DFT results

| Formula | Symmetry | System | Functional | Remark | Result |
|---|---|---|---|---|---|
| BaHfWN4 | P21/m, no. 11 | - | PET-OMAD-S (machine-learned potential) | - | softest optical mode frequency at q = 0 (negative if unstable) -48.85 cm⁻¹ |
| Fr4TlBr5 | I4 | (110) surface, 16.0 Å film | r²SCAN | - | E_vac − E_CBM 0.8 eV |
| Ti6PtTe2(10-10) slab | P-62m, no. 189 | 18.7 Å thick layer | v2-sregTM | - | DOS near EF (about ±0.2 eV) 1.060 states/eV per atom |
| NpRh2Ge2 | I4/mmm, no. 139 | - | HSE | - | calculated VBM–CBM gap 0.0 eV |
| ScGaAl8N10 | C2/m, no. 12 | - | HSE | - | heat of formation -1.3 eV atom⁻¹ |
| ZrAgAl | Cmcm, no. 63 | - | HSE | doubtful: it includes the strain energy of another functional's geometry | heat of formation -0.3 eV atom⁻¹ |
| Ta4VGe3 | C2/c | neutral Ge-on-Ta antisite, 32-atom cell, from the pure elements | r²SCAN | - | E_form 2.1 eV |
| Ti2CrRh | P4/mmm | (110) surface, 6.4 Å film | PBEsol+DMFT | - | calculated VBM–CBM gap 0.0 eV |
| CoTeI | Pmmn, no. 59 | atomically thin sheet, layer count 1 | GAM | - | work function 5.1 eV |
| TiRh3 | Pm-3m | Re substituting for Ti, 1 in 8 | HSE | - | substitutional energy 1.9 eV |
| ZrNiSi(1 0 0) slab | Imm2, no. 44 | 5.9 Å thick layer | GGA-PBEsol | - | work function 4.2 eV |
| YZrZn2 | Fm-3m, no. 225 | point defect La_Y, substituted fraction x = 1/8 | PET-OMat-S (machine-learned potential) | - | substitutional energy 0.6 eV |
| NbIrCuAl | F-43m, no. 216 | - | PET-OMat-S+D3(BJ) (machine-learned potential) | - | compression modulus 214 GPa |
| Cd2SeTe(1 0 0) slab | P4/nmm, no. 129 | 8.3 Å thick layer | PBEsol+D3(BJ) | - | calculated VBM–CBM gap 0.9 eV |
| RbNaCuAs | P21/m, no. 11 | - | HSE | - | effective mass of electrons 0.25 m0 |
| Ga2V2O7(0 1 0) slab | C2/m, no. 12 | 8.5 Å thick layer | GGA-PBEsol | - | surface energy per unit area 0.9 J m⁻² |